Crystal	Symmetry	System	Method	Remark	Result
clean m-HfO₂(001)	-	surface O atom (bonded to 2 Hf, and to Al of the adsorbate; level with the adsorbate-free surface's top heavy atom) beside intact adsorbed AlMe3, surface concentration Γ = 0.95 nm⁻²	r²SCAN+rVV10	the surface is metastable, as it has a lower form; at best metastable, as a reacted form is lower	d_min(O–Hf) 2.05 Å; distance from O to its farthest bonded Hf neighbor 2.18 Å; O–Al(ads) bond length 1.80 Å
amorphous InGaZnO_x (In/Ga/Zn molar ratio 4/1/1)	-	mean spectrum of 8 random O atoms, no defects, quench #6, broadening = 1 eV, energy calibrated to expt. ZnO peak	LAK with a full core hole on r²SCAN geometries	not checked against measurements; a learned potential made the glass	O K-edge XANES peak cross-section (only peak) 0.94 Mb
NH₃(ads) on Ir(100)	-	-	detailed balance with unit sticking on RPBE//rev-vdW-DF2	the same calculation in rev-vdW-DF2 missed its lab check on binding energies	log10 of the rate constant for desorption in s⁻¹ at 200 °C 7.3; log10 of the rate constant for desorption in s⁻¹ at 300 °C 8.6; log10 of the rate constant for desorption in s⁻¹ at 400 °C 9.6
pristine (111) facet of Rh	-	ordered monolayer of the alcohol C8H18O (R-OH → RO* + ½ H2, R = octyl), coverage 4.02 molecules nm⁻², 1 per surface cell	BEEF-vdW on rev-vdW-DF2 geometries	not checked against measurements	reaction energy per molecule relative to the uncoated surface and gas-phase molecules (negative = favorable) -0.56 eV; work function of the bare surface 5.35 eV
Ru(0001) slab with H adatoms in threefold fcc sites at full monolayer coverage	-	intact adsorbed (3-aminopropyl)triethoxysilane, surface concentration Γ = 0.63 nm⁻²	r²SCAN on r²SCAN+rVV10 geometries	at best metastable, as a reacted form is lower	work function with the adsorbate present 4.14 eV
α-cristobalite SiO₂(101) with a single-silanol density of 4.9 nm⁻²	-	reaction Si-O-H* + SiH(NMe2)3 → Si-O-SiH(NMe2)2* + HNMe2 (next cycle's ligand exchange; following O-H* + SiCl4 → O-SiCl3* + HCl and then O-SiCl3* + H2O → O-SiCl2(OH)* + HCl and then O-SiCl2(OH)* + H2O → O-SiCl(OH)2* + HCl and then O-SiCl(OH)2* + H2O → O-Si(OH)3* + HCl; the grafted Si is bonded to one O of the surface), 1.63 nm² supercell	r²SCAN+rVV10	-	outward dipole moment change Δμ per cell after the reaction step, relative to the surface before it, excluding any gas-phase product -0.07 e Å
β-Si₃N₄(0001) covered with NH₂ (6.0 nm⁻²) and NH (6.0 nm⁻²)	-	band of the rock of NH2 bonded to Si (5 modes per cell) at the reacting site before the step Ru(dmbd)(CO)3 → Ru(dmbd)(CO)2* + CO (dmbd = 2,3-dimethylbutadiene), cell area 1.5 nm²	rev-vdW-DF2	not checked against measurements	IR intensity per cell from the dynamic dipole normal to the surface 6.7 km/mol
pristine (111) facet of Ni	-	ordered monolayer of the alkyne C8H6 (R-C≡CH → RCC* + ½ H2, R = phenyl), coverage 3.21 molecules nm⁻², 1 per surface cell	r²SCAN+rVV10 on rev-vdW-DF2 geometries	not checked against measurements; uncertain by about 0.2 μB	spin moment of the ferromagnetic slab after coating minus that before -1.2 μB per molecule
an extra C atom in amorphous WN	-	in one cell, at the highest saddle of the easiest endless path, with nearby atoms N 1.37, W 2.01, W 2.02, W 2.32 Å away, without zero-point energy	PBEsol on rescaled r²SCAN geometries	not checked against measurements; a most stable site has a host atom moved to another place, and a lower one may have been missed; a lower path may have been missed; for H in metallic glasses such barriers are mostly above the measured ones; a learned potential made the glass	diffusion barrier 3.27 eV
GaP	No. 216	Ni on Ga's site at the P core of the perfect 60° dislocation, Burgers vector 1/2⟨110⟩, line along ⟨110⟩, glide plane (111), core structure: glide set, with a 5/7 ring and a single period, one defect per 15.4 Å of line	r2SCAN	this method missed its lab check in Si; includes the potential of a charged line, which depends on the cell	defect–dislocation binding energy at E_F = E_V + 0.38 eV, positive for attraction 1.56 eV; defect–dislocation binding energy at E_F = E_V + 1.11 eV, positive for attraction 0.67 eV
the transition state of the gas-phase ligand exchange Ti(CH3)Cl3 + Al(N(CH3)2)3 → Ti(N(CH3)2)Cl3 + Al(N(CH3)2)2(CH3)	-	singlet path	ωB97X-D3(BJ)	-	interatomic distance R(Ti-C) of the cleaving bond 2.16 Å; MBO of the breaking Ti–C bond 0.98; interatomic distance R(Al-N) of the cleaving bond 2.04 Å; MBO of the breaking Al–N bond 0.49; length of the forming Ti–N bond 1.95 Å; Mayer bond order of the incipient Ti···N bond 0.83
indium gallium oxide (amorphous, 1 In per 2 Ga)	-	O atom (neighbours Ga at 1.81 Å (which has 4 O), Ga at 1.87 Å (4 O), In at 2.17 Å (4 O); 2.36 Å from the defect) at interstitial H (charge -1; as H on metal; nearest metals Ga at 1.8 Å, In at 2.0 Å, In at 2.7 Å, Ga at 3.2 Å and In at 3.4 Å)	r2SCAN	not checked against measurements; a learned potential made the glass; usually not the lowest form at this charge; without the cell's charged background, about 0.2 eV higher per unit of positive charge; with the core hole its sign may differ	initial-state O 1s core-level binding energy shift relative to the O average in the defect-free film 0.06 eV; initial-state oxygen 1s core-electron binding energy minus that of the same atom without the defect -0.75 eV
wurtzite ZnO(101̄0) face after fluorination to 11.9 F atoms per nm²	-	C atom (bonded to 3 H and O) of intact adsorbed MeOH, surface concentration Γ = 0.75 nm⁻²	r²SCAN+rVV10	the surface is metastable, as it has a lower form	carbon–hydrogen bond length 1.09 Å; carbon–oxygen bond length 1.44 Å; Δz above the uppermost heavy atom of the adsorbate-free surface 1.4 Å
bare hexagonal La2O3(0001)	-	ordered monolayer of the sulfonic acid C12H26O3S (R-SO3H → RSO3* + H*, R = dodecyl, H* on a surface anion), 2.99 molecules per nm², 2 per cell	r²SCAN+rVV10 on rev-vdW-DF2 geometries	not checked against measurements; includes a rearrangement of the surface	reaction energy per molecule relative to the uncoated surface and gas-phase molecules (negative = favorable) -3.78 eV
gaseous GaMe2(Me-amd)	-	name: (N,N'-dimethylacetamidinato)dimethylgallium	G0W0@ωB97X-D3(BJ)//ωB97X-D3(BJ)	not checked against measurements	ionization energy of occupied level 2, counted from the highest, degenerate levels grouped 9.2 eV; ionization energy of occupied level 3, counted from the highest, degenerate levels grouped 9.8 eV; ionization energy of occupied level 4, counted from the highest, degenerate levels grouped 10.8 eV; ionization energy of occupied level 5, counted from the highest, degenerate levels grouped 11.8 eV; ionization energy of occupied level 6, counted from the highest, degenerate levels grouped 13.1 eV; ionization energy of occupied level 7, counted from the highest, degenerate levels grouped 13.2 eV
rutile TiO₂	No. 136	titanium vacancy (V(Ti)), M_tot = 1 μ_B at q = -1, M_tot = 0 μ_B at q = -2, metastable state at q = -2	HISS	one charge is never the lowest (negative U); depends on the cell's size; this method missed its lab check	(-/2-) thermodynamic transition level above the valence band edge 2.25 eV; (-/2-) thermodynamic transition level below the conduction band edge 1.91 eV
gas-phase ligand exchange between TaH₂I₃ and AlH₃ to form TaH₃I₂ and AlH₂I	-	-	transition-state theory with Eckart tunneling on PBE0-D3(BJ)//ωB97X-D3(BJ)	not checked against measurements; in ωB97M-V at 300 °C it's limited by collisions, so only an upper bound; overstated, as the saddle lies below the reactants; the pair may be trapped as a complex	base-10 logarithm of the limiting high-pressure rate constant k_∞ in cm³ molecule⁻¹ s⁻¹ at 100 °C -9.4; base-10 logarithm of the limiting high-pressure rate constant k_∞ in cm³ molecule⁻¹ s⁻¹ at 200 °C -9.4; base-10 logarithm of the limiting high-pressure rate constant k_∞ in cm³ molecule⁻¹ s⁻¹ at 300 °C -9.3; base-10 logarithm of the limiting high-pressure rate constant k_∞ in cm³ molecule⁻¹ s⁻¹ at 400 °C -9.3
gallium zinc oxide (amorphous, 2 Ga per 1 Zn)	-	O atom (neighbours Ga at 1.80 Å (which has 4 O), Ga at 1.81 Å (4 O), Zn at 2.01 Å (4 O)), no defects, quench #3, broadening = 1 eV, energy calibrated to expt. ZnO peak	LAK with a full core hole on r²SCAN geometries	such values missed their lab check; a learned potential made the glass	O K-edge onset energy (σ = 0.25 Mb) 532.83 eV; normalized first moment of the O K-edge XAS spectrum over 528–548 eV 538.90 eV; O K-edge XAS peak position (1st of 3 peaks) 535.2 eV; position of the 2nd of 3 oxygen K-edge absorption peaks 537.6 eV; O K-edge XAS peak energy E_peak (3rd of 3) 544.3 eV
clean α-Al₂O₃(0001) slab	-	Cl atom (bonded to Al, and to Al of the surface; one of 2 alike) of intact adsorbed AlMeCl2, surface concentration Γ = 0.73 nm⁻²	HSE06 ΔSCF on r²SCAN+rVV10 geometries	not checked against measurements	core-level Cl 2p3/2 binding-energy shift (relative to Cl bonded to Al in gaseous AlMeCl2) -0.99 eV
HBr adsorbed on fluorinated monoclinic ZrO₂(001) with 7.5 bridging F per nm²	-	coverage 0.93 per nm², reacted: split into Br (on Zr) and H (on O), 1 Br-H bond opened	RPBE-D3//r²SCAN+rVV10	not checked against measurements; other products may be lower	adsorption energy of the reacted state relative to the gas-phase molecule (negative if exothermic) -0.96 eV
N adsorbed on free-standing single-layer GaS	-	-	r²SCAN+rVV10	the same atoms are lower as another defect; such values missed their lab check	(+/0) thermodynamic transition level above the valence band edge 0.04 eV; donor ionization energy (+/0) 2.76 eV; (+1/0) charge transition level relative to the vacuum level -6.45 eV; acceptor ionization energy (0/-) 1.87 eV; (0/-) thermodynamic transition level below the conduction band edge 0.94 eV; (0/-1) charge transition level relative to the vacuum level -4.63 eV
GaSe multilayer of 4 layers with stacking sequence AbbA, BccB, CbbC, BaaB	-	stacking written from the bottom layer up, anion sites capitalized	optB86b-vdW	not checked against measurements	atom-averaged electrostatic potential of layer 2 minus that of layer 1 (counting from the bottom) -13.3 mV; atom-averaged electrostatic potential of layer 3 minus that of layer 2 (counting from the bottom) 1.2 mV; atom-averaged electrostatic potential of layer 4 minus that of layer 3 (counting from the bottom) -35.9 mV
the reaction CH3OH* → CH3O* + H* on Mo(321) precovered with 1.2 C6H6 per nm²	-	1.67 nm² cell	RPBE//rev-vdW-DF2	not checked against measurements	reaction energy at infinite separation of the adsorbed species -1.72 eV
rutile TiO₂ supercell (16 formula units) with 1 Ga substituting for Ti and 1 Cl for O	-	energetically most favorable arrangement found, stress-free monoclinic cell (Cm), referred to ideal rutile axes with a ≤ b	LDA	not checked against measurements; the rutile cell can't hold a distortion that may lower it; the cell is polar, so this may be a frozen ferroelectric's response; undoped rutile TiO2 comes out much too soft; includes local shifts around the defects	formal-charge ionic polarization 15.4 μC/cm²